Calculated properties

Calculations on the reaction Zr(acnac)* + F* + Hacnac(g) → Zr(acnac)2* + HF(g) (acnac = 4-iminopent-2-en-2-olate) at a top Zr atom (originally bonded to 6 F) on (100)-oriented β-ZrF₄ surface (cell area 1.54 nm²) with RPBE//r2SCAN+rVV10 (remark: not checked against measurements; a state may be metastable; crowded by its periodic images) yield an energy of reaction for ligand uptake of 1.74 eV. With HSE06-D3(BJ)//r2SCAN+rVV10, we obtain for the reaction Zr(dmae)* + F* + Hdmae(g) → Zr(dmae)2* + HF(g) (dmae = 2-dimethylaminoethoxide) at a top Zr atom (originally bonded to 6 F; already out on the surface, 6.4 Å from its lattice site) on fluorinated monoclinic ZrO2(-111), with 18.0 F per nm² (in a rebuilt form of the surface, 1.33 nm² cell) (remark: not checked against measurements; includes a rearrangement of the surface; the surface has many rebuilt forms, and lower ones may exist; the surface is metastable, as it has a lower form) an energy of reaction for ligand uptake of -0.78 eV.